Calculated properties

Compound	Space group	Case	Functional	Computed band gap [eV]
Ca2AgC	Cmcm	-	r2SCAN+rVV10	0.0
ScRu4Sn3(100) surface	I4/mmm	thickness t = 11.2 Å	SOGGA	0.0
ZrPd4Zn5(110) surface	P4/mmm	thickness t = 8.7 Å	BEEF-vdW	0.0
TiRu3Al2	-	slab model of the (010) surface, approx. thickness: 13 Å, orientation: {110} (parent cubic basis)	LDA	0.0
Ti6MoFe	Fmmm	-	PBEsol	0.0
K2ZrF6	C2/c	-	LDA	5.7
Hf3PtAl3Ge2	P-62m	-	SG4	0.0
Ag2HgSiSe3Te(010) surface	Cm	thickness t = 4.2 Å	HISS+SOC	2.6